First-principles data

amorphous SiO2 with 4.1 OH per 100 Å² of surface, bis(tert-butylimido)bis(dimethylamido)molybdenum adsorbed on a full inhibitor layer of butylphosphonic acid (bound by BuPO3H2 + OH* → PC4H10O3* + H2O; 3.4 per nm²), less one molecule per cell,, 1.45 nm² surface unit cell / r²SCAN+rVV10 (remark: one patch of a glass that a learned potential made; the slab has a lower form) / shortest H–O distance between the molecule and an inhibitor (H in the molecule, O in the inhibitor): 2.33 Å / vertical distance of the precursor's Mo above the undisturbed layer's highest heavy atom: -0.5 Å / net Bader charge of the adsorbed molecule: 0.03 e
clean molybdenum (110) surface, full inhibitor layer of butylamine (bound by BuNH2 → C4H10N* + ½ H2), lateral cell area 1.54 nm², 5.9 molecules per square nanometre / r²SCAN+rVV10 / surface work function: 2.69 eV